First-principles data

Formula	Space group	Case	Functional	Remark	Result
MgInAlTe4	I-4	Al vacancy	r2SCAN+rVV10 with HSE06 band edges	-	trap level Et − Ev (+3/+2) 0.27 eV; trap depth Ec − Et (+3/+2) 1.92 eV; trap level Et − Ev (+2/+1) 0.35 eV; trap depth Ec − Et (+2/+1) 1.83 eV; trap level Et − Ev (+1/0) 0.47 eV; trap depth Ec − Et (+1/0) 1.71 eV
In2SrO4	Pnma	Sn_In defect, Wyckoff position 4c at (0.08, 0.25, 0.89)	HSE06 hybrid DFT	further charges may be stable	trap level Et − Ev (+1/0) 3.46 eV; trap depth Ec − Et (+1/0) 0.02 eV